MACE-MPA-0 (machine-learned potential) run on BaSrPdGa in R3m, (11-20) facet, film 6.7 angstroms in thickness finished: E_surf = 0.47 J/m²
DFT (r2SCAN) run on Sc2MnS4 in C2/m, Cl substituting for S (4-fold site), 1 in 16 finished: substitution energy = 0.02 eV
DFT (r2SCAN) run on Mg2CdZnS4 in P3m1, neutral zinc monovacancy (site 2 of 2), supercell of 48 atoms finished: computed maximum bandgap in the neighbourhood of the Fermi energy = 2.190 eV, computed energy separation between the highest filled and lowest empty states = 0.000 eV
DFT (PBEsol) run on Ta5Ni8 in R-3m, (10-11) facet, film 4.1 angstroms in thickness finished: E_surf = 2.70 J/m²
hybrid DFT (HSE06) run on Zr6GeSb2 in P31m, neutral Sb vacancy, 27-atom cell, from the pure elements (remark: doubtful: it includes the strain energy of another functional's geometry) finished: defect formation enthalpy ΔH_f = 4.74 eV
DFT (r2SCAN) run on CrRu2 in C2/m finished: ΔE_f = 0.15 eV atom⁻¹
MGGAC run on Sc4Pd2Ag in R-3m, (0001) facet, film 14.8 angstroms in thickness finished: average DOS within approximately ±0.2 eV of the Fermi level = 0.874 states/eV per atom
DFT (PBEsol) run on ZrNi5Zn7 in C2 finished: average DOS within approximately ±0.4 eV of the Fermi level = 0.572 states/eV per atom
DFT (PBEsol) run on IrCo4Al5 in P4/mmm finished: ΔE_f = -0.68 eV atom⁻¹
DFT (PBEsol) run on Zn3STe2 in Cc finished: computed electronic band gap = 1.29 eV
hybrid DFT (HSE06) run on Sc2Zr3C4 in C2/m finished: average DOS within approximately ±0.2 eV of the Fermi level = 0.281 states/eV per atom
WC run on SnGe7Si4 in Pm (remark: doubtful: it includes the strain energy of another functional's geometry) finished: ΔE_f = 0.05 eV atom⁻¹
optB88-vdW run on SnGe2 in Imma finished: average DOS within approximately ±0.2 eV of the Fermi level = 0.081 states/eV per atom
MS2 run on Si7C2Ge5 in C2 (remark: doubtful: it includes the strain energy of another functional's geometry) finished: ΔE_f = 0.14 eV atom⁻¹
DFT (r2SCAN) run on Ti3Nb3Si4 in Amm2, neutral silicon monovacancy (site 3 of 3), 30-atom supercell, elemental reference states finished: defect formation enthalpy ΔH_f = 3.52 eV
OFR2 run on Ir2PtNiAl4 in P4mm, zinc substitutional on iridium (8-fold site), site fraction 1/8 (remark: doubtful: it includes the strain energy of another functional's geometry) finished: substitution energy = 2.10 eV
r²SCAN+rVV10 run on CaCoPdGe2 in I-4m2, neutral palladium monovacancy, supercell of 25 atoms finished: average DOS within approximately ±0.4 eV of the Fermi level = 0.509 states/eV per atom, degree of spin polarisation around E_F = -4.14 %, total spin moment per cell = 4.745 Bohr magnetons, maximum atom-resolved spin moment = 1.312 Bohr magnetons
N12 run on Y3Sc2 in C2/c, (001) surface, 8.3 Å film finished: average DOS within approximately ±0.2 eV of the Fermi level = 2.137 states/eV per atom
HISS run on BaMgS2, slab cut parallel to the (001) plane, roughly 9 angstroms thick, using the ordered phase's crystallographic axes, outermost barium atoms replaced by calcium finished: CBM depth below vacuum = 2.32 eV
DFT (r2SCAN) run on HfPt7 in I4/mmm finished: ΔE_f = -0.59 eV atom⁻¹
DFT (PBEsol) run on Hf4Se, slab cut parallel to the (100) plane, about 8 Å thick, with tin in place of the outermost hafnium finished: E_vac − E_F = 4.46 eV
hybrid DFT (HSE06) run on Li2SrGeS4 in I-42m, (100) facet, film 6.5 angstroms in thickness finished: computed electronic band gap = 4.04 eV [measured: bulk Li2SrGeS4 (tetragonal, I-42m): band gap 3.75 eV]
DFT (r2SCAN) run on PdAu3Al in C2/m, neutral N interstitial, 30-atom cell finished: largest displacement magnitude among host-lattice atoms = 0.397 Å
MACE-MPA-0 (machine-learned potential) run on YScIn2N4 in P2/m, titanium substitutional on scandium, site fraction 1/4 finished: substitution energy = 1.04 eV